With r2SCAN+rVV10, we obtain for an inhibitor layer of pinacolborane (bound by HBpin + H* → BC6H12O2* + H2) on amorphous Si3N4 with 4.3 NH2 and 4.3 NH per nm² (1.16 nm² cell, 0.9 molecules per nm²) (remark: one patch of a glass that a learned potential made; the slab has a lower form) an average B-N bond length to the surface of 1.40 Å, a Bader charge of the largest adsorbed moiety of a molecule, averaged over the molecules of 0.74 e and a change in surface dipole moment per simulation cell from the uninhibited surface (positive when its positive end faces outward) of 0.11 e Å.